When CrInTe4 in P2/m (-1.5% uniaxial strain along [010]) is calculated with HSE06 (remark: doubtful), the energy relative to the unstrained structure is 1.855 meV/atom.
We ran GLLB-SC on CsCu2P in I41/amd, No. 141 (at 1 GPa) (remark: doubtful) and found that its hole effective mass (harmonic mean over directions) is 0.899 m_e.
We ran HSE06 on NaCl-type neptunium bismuthide and found that its theoretical band gap is 0.00 eV.
When HfCu4Zn in F-43m is calculated with PET-OMat-S (machine-learned potential), the formation energy per atom is -0.14 eV per atom.
When Be2Mg3Se2Te3 in R3m, No. 160 is calculated with SCAN+rVV10, the average volume per atom is 26.1 Å3/atom.
We ran EAM (force field) on Ag3Ti in P4/nmm, No. 129 (remark: without LO-TO splitting) and found that its highest phonon wavenumber at q = 0 (without LO–TO splitting) is 257 cm⁻¹.
When Co2Si2Y in I4/mmm, No. 139 (at 5 GPa) is calculated with AM05, the average volume per atom is 13.7 Å3/atom.
We ran vdW-DF-C09 on BaTiO3 in I4/m (remark: doubtful: it includes the strain energy of another functional's geometry) and found that its formation energy per atom is -3.34 eV per atom. Experiment gives BaTiO3 (P4mm) a formation enthalpy of -394.8 kcal/mol.
When V4FeSe4 in I4/m is calculated with PBEsol, the formation energy per atom is -0.61 eV per atom.
When CdCl6CsIn in P312, No. 149 (on the lattice of CsGaCdCl6) is calculated with PBEsol, the shear modulus (VRH average) is 6.10 GPa, the modulus of elasticity (Hill average) is 16.80 GPa, the second-order elastic constant C11 is 35.13 GPa, the second-order elastic constant C12 is 21.04 GPa and the second-order elastic constant C13 is 18.54 GPa.
When CaAlBr6 in Fm-3m is calculated with r2SCAN+D4, the theoretical band gap is 0.00 eV.
When CdZn3Se2Te2 in R3m is calculated with PBEsol, the hole effective mass (harmonic mean over directions) is 0.183 m_e.
We ran optB88-vdW on silver phosphide in Pm-3m, No. 221 and found that its m_e* is 0.31 m_e.
We ran PBEsol on CoIr9Ru2 in P4/mmm, No. 123 (+1.2% biaxial strain in the (001) plane) and found that its density of states within about 0.4 eV of the Fermi energy is 1.028 states/eV per atom, its spin polarisation in the vicinity of the Fermi level is -0.36 %, its energy relative to the unstrained structure is 7.644 meV/atom and its average in-plane normal stress (+ tensile, − compressive) is 7.532 GPa.
We ran r2SCAN+rVV10 on MoSe6VW in P3m1, No. 156 (on the lattice of NbWMoSe6) and found that its average nearest-neighbor distance ⟨d_NN⟩ is 2.526 angstrom and its average of the 6 shortest interatomic distances from the V site is 2.498 angstrom.
When C7H3ClN2O2 in P-1, No. 2 (at 3 GPa) is calculated with r2SCAN+D3(BJ)-ATM (remark: doubtful), the m_e* is 5.42 m_e.